Computed values

Q: What does r²SCAN give for cubic W6IrAl in #200?
A: The a-axis lattice constant is 4.989 Å.

Task: estimate the PBEsol result for a Co_Ni center (site 3 of 3) in monoclinic Pt2PdNi3 in #5 (site fraction 1/18).
Answer: a-axis lattice constant 4.535 Å, b 7.950 Å, c-axis lattice parameter 4.506 Å, doped-site bond distance d_avg, averaged over the 12 nearest neighbours 2.616 Å and change in average atomic volume 0.047 %